Simulation summary

With r2SCAN+rVV10, we obtain for perovskite-type CaTiO3 in which bismuth replaces 4 of the calcium atoms and scandium replaces 4 of the titanium atoms in 8 formula units (one quasirandom cell, free-standing (stress-free), SG Cc (No. 9)) (remark: not checked against measurements) a Bi effective coordination number of 5.8, a Δr_max(Bi) from the ideal site of 0.57 angstrom, a mean Ti–X distance (X = bonded atom) of 1.942 angstrom, a shortest Ti bond length of 1.827 angstrom, a Ti effective coordination number of 5.4 and a Δr_max(Ti) from the ideal site of 0.28 angstrom.